SrPdO3 (Pbca, No. 61) | r2SCAN meta-GGA | bulk elastic modulus 84 GPa
Sc2Hf3CN4 (Cmcm, No. 63) | r2SCAN meta-GGA | bulk elastic modulus 247 GPa